First-principles data

Experiment gives HfN (Fm-3m) a work function of 3.7 eV. Calculations on a (001)-oriented rock-salt hafnium mononitride surface (9.0 Å slab) with DFT (LDA) yield a workfunction of 2.60 eV.

Calculations on a slab model of the (001) surface of thorium monoantimonide (≈13 Å thick, Sb → Bi substitution at the outermost Sb sites) with DFT (PBEsol) yield a workfunction of 3.78 eV.

Calculations on a (010)-oriented ZrPtSi2 surface (Pmc21, #26) (20.8 Å slab) with DFT (r2SCAN) yield a workfunction of 3.05 eV.

In experiments on ZrAl3 (phase not stated), the work function is 3.31 eV (1400 K, approximate). Calculations on a (100)-oriented D023 zirconium trialuminide surface (I4/mmm, #139) (4.0 Å slab) with DFT (LDA) yield a workfunction of 4.13 eV.

Calculations on a (11-20)-oriented ordered Hf0.5Ti0.5N surface (P-6m2, #187) (6.1 Å slab) with DFT (PBEsol) yield a workfunction of 3.85 eV.

Calculations on a (110)-oriented WSnTe4 surface (Imma, #74) (5.6 Å slab) with DFT (PBEsol) yield a workfunction of 4.79 eV.

With DFT (PBEsol), we obtain for the (100) surface of Hf4CN (Cmmm) (3.8 Å film) a workfunction of 3.94 eV.

Calculations on a (110)-oriented RuRhGa2 surface (Fm-3m, #225) (6.3 Å slab) with DFT (PBE) yield a workfunction of 4.52 eV.

Calculations on the (100) surface of TiRuO4 (P-421m) (4.7 Å film) with DFT (PBE) yield a workfunction of 6.17 eV.

Calculations on nickel substituting for chromium in a sheet of chromium(III) oxide chloride (on 1 of 8 sublattice sites) with DFT (PBEsol) (remark: doubtful) yield a workfunction of 5.88 eV.

Calculations on the (11-20) surface of PtCoO2 (R-3m) (4.2 Å film) with DFT (PBEsol) yield a workfunction of 4.78 eV.

Experiment gives the (001) surface of Ni (Fm-3m) a work function of 5.22 eV ((001) face). With DFT (PBE), we obtain for a (001)-oriented face-centered cubic nickel surface (5.2 Å slab) a workfunction of 4.92 eV.